DFT results

Si: the Si(001) surface with 1 C, 1 Ge and 1 H added, structure 6aadfc; PBEsol; total energy change from the initial state -4.12 eV